Simulation summary

formula, system, functional, remark, CQ(³⁹K) [MHz], spin density integrated over the atom's Voronoi cell [electrons]
monoclinic gallium(III) oxide, "K-on-Ga substitution, charge +2, spin 2, on the Ga site with 4 O at a mean 1.84 Å, about C1 symmetry, nucleus: K with 5 O at 2.23 to 3.12 Å, part of the defect, 2.23 Å from the atom with the most spin", PBEsol on HSE06 geometries, "a lower, rearranged state exists; the ground state is unsure", 2.58, 0.076
α-quartz silica, "complex formed by a C-on-O substitution and a K interstitial, charge +1, spin 1, about C1 symmetry, nucleus: K with 6 O at 2.43 to 2.85 Å and 1 C at 2.75 Å, part of the defect, 2.75 Å from the atom with the most spin", r2SCAN on HSE06 geometries, -, -5.53, 0.034